Computed values

Calculations on the (11-20) surface of KVSe2 in P63/mmc (3.5 Å film) with WC (remark: doubtful: the cells may differ in a second way, such as a distortion that only some of them made, so their differences needn't come from the stated change) yield a calculated E_gap of 0.00 eV.
With MACE-MPA-0 (machine-learned potential), we obtain for TiW2CrN2 in P4mm a formation energy per atom of -0.68 eV/atom.
With DFT-PBEsol, we obtain for BiGd₂O₂ in I4/mmm a magnetization M of 2.80 μ_B/atom.
Calculations on a vanadium substitutional on Mo in MoTa₅ in P3̄m1 (1 out of 6) with DFT-HSE06 yield a substitution energy E_sub of 0.68 eV.